First-principles data

## AlTaOs2 [P-3m1, No. 164]
r2SCAN meta-GGA results
energy above the lowest-energy combination of other phases: 39 meV per atom
total DOS at the Fermi energy: 0.13 per eV per atom

## FeHfSrBaPN2H [Pmmn, No. 59]
r2SCAN meta-GGA results
theoretical density: 6.21 g/cc
energy of cohesion: 4.83 eV per atom